Computed values

DFT (LDA) predicts that W<sub>4</sub>S<sub>5</sub>Se<sub>3</sub> [Pm] (Pm ordering, 45% unlike pairs) (remark: doubtful: it includes the strain energy of another functional's geometry) has a relative energy taking the Pm atomic ordering with 35% unlike-species pairs as zero of -5.139 meV/atom.